Computed values

Calculations on an O atom (bonded to H and C; donating an H bond to F) of intact adsorbed EtCOOH on F-terminated m-HfO2(-111) (18.3 F nm⁻²) (at a coverage of 0.76/nm²) with HSE06 ΔSCF on r2SCAN+rVV10 geometries (remark: its lab check passed, but had no case like this; the surface is metastable, as it has a lower form; a bond of the surface opens) yield a core-level O 1s binding energy (from the vacuum level of the adsorbate-free surface, calibrated to one measured line) of 540.48 eV and a core-level O 1s binding-energy shift (relative to the substrate's own line) of 2.53 eV.
With r2SCAN ΔSCF on r2SCAN+rVV10 geometries, we obtain for a surface O atom (bonded to 3 La, and to Al of the adsorbate; 0.8 Å below the adsorbate-free surface's top heavy atom) beside the adsorbed product of the step O-AlMe2* + H2O → O-AlMe(OH)* + CH4 (earlier: AlMe3 monomer binds at O-H and loses Me as CH4) on La2O3(0001) (hexagonal, hydroxylated, 10.0 OH/nm²) (at a coverage of 0.83/nm²) (remark: its lab check passed, but had no case like this; one of several forms of this termination; the surface is metastable, as it has a lower form; the product may have lower forms; a little less sure, as it converged slowly) a core-level O 1s binding energy (from the vacuum level of the adsorbate-free surface, calibrated to one measured line) of 532.87 eV.